First-principles data

We ran HSE06 on r²SCAN geometries on a Zn atom (bonded to 4 O at 1.95 to 1.98 Å) in low-density a-InGaZnO4 (ρ = 5.24 g/cm³) (no defects, quench #8) (remark: such values missed their lab check; a learned potential made the glass) and found that its quadrupole coupling C_Q of ⁶⁷Zn is 16.9 MHz.